Computed values

Formula  Symmetry  System  Theory  Surface energy [J/m2]
monoclinic ordered Ga0.8Al0.2P0.8Sb0.2  Cm, No. 8  (010) face, 3.9 Å thick  DFT (PBEsol)  0.6